DFT results

[GGA-PBE] ordered Sc0.5In0.25Ga0.25N (I4/mmm): theoretical density = 5.932 g cm⁻³, ⟨dNN⟩ = 2.210 angstrom, a-axis lattice constant = 4.525 angstrom, unit-cell edge length c = 9.036 angstrom, average distance from In to its 6 nearest neighbors = 2.306 angstrom, average distance from Ga to its 6 nearest neighbors = 2.217 angstrom
[r²SCAN] Au4PbGe (gold lead germanide) (I-4m2): theoretical density = 14.32 g cm⁻³, average distance from Pb to its 16 nearest neighbors = 3.317 angstrom, average distance from Ge to its 16 nearest neighbors = 3.316 angstrom
[GGA-PBEsol] SnZr3O4F6 (Fm-3m): theoretical density = 5.897 g cm⁻³, ⟨dNN⟩ = 2.175 angstrom, a-axis lattice constant = 10.87 angstrom, average distance from Sn to its 4 nearest neighbors = 2.503 angstrom
[GGA-PBEsol] NaLi2Sb (sodium lithium antimonide) (P63mc): theoretical density = 2.919 g cm⁻³, ⟨dNN⟩ = 2.854 angstrom, a-axis lattice constant = 4.806 angstrom, unit-cell edge length c = 9.022 angstrom, average distance from Na to its 9 nearest neighbors = 3.136 angstrom, average distance from Li to its 9 nearest neighbors = 3.051 angstrom
[PBE+D3(BJ)] ordered Bi2Se1.5STe0.5 (Cm): theoretical density = 7.444 g cm⁻³, ⟨dNN⟩ = 2.864 angstrom, a-axis lattice constant = 19.25 angstrom, length of lattice vector b = 4.136 angstrom, unit-cell edge length c = 7.140 angstrom, lattice angle β of the conventional cell = 97.08 degrees
[GGA-PBE] SnCSi10 (Cm): theoretical density = 2.913 g cm⁻³, ⟨dNN⟩ = 2.240 angstrom, a-axis lattice constant = 19.72 angstrom, length of lattice vector b = 3.763 angstrom, unit-cell edge length c = 6.322 angstrom, lattice angle β of the conventional cell = 90.33 degrees
[LDA] GeC7 (P-43m): theoretical density = 4.674 g cm⁻³, ⟨dNN⟩ = 1.634 angstrom, a-axis lattice constant = 3.818 angstrom, average distance from C to its 4 nearest neighbors = 1.637 angstrom, average distance from Ge to its 4 nearest neighbors = 1.804 angstrom
[GGA-PBE] Sn3Si2GeC6 (Cm): theoretical density = 5.635 g cm⁻³, ⟨dNN⟩ = 1.975 angstrom, a-axis lattice constant = 5.849 angstrom, length of lattice vector b = 10.13 angstrom, unit-cell edge length c = 5.872 angstrom, lattice angle β of the conventional cell = 109.4 degrees